Q: What does HSE06@PBE give for SiO2 in P6_222 (+4.5% shear strain between [11-20] and [1-100])?
A: The computed band gap is 7.33 eV.
In experiments on unstrained SiO2 (quartz, P3121), the band gap is 9.0 eV (approximate).

Task: estimate the DFT-LDA result for SnHfSiO6 in P2 (-3% uniaxial strain along [010]).
Answer: computed minimum direct band gap 3.489 eV

Q: What does DFT-LDA give for ordered In1.5Ga0.5S3 in R3 (-1.5% biaxial strain in the (0001) plane)?
A: The computed band gap is 0.19 eV.

Task: estimate the revTPSS result for Li2MnCoAs2 in P-4m2 (+2.4% biaxial strain in the (001) plane, other dimensions held) (remark: doubtful).
Answer: electronic DOS in a window of about ±0.2 eV centered on the Fermi energy 0.469 states/eV per atom, spin polarization near E_F 27.03 % and max. atomic spin moment m_s 2.992 Bohr magnetons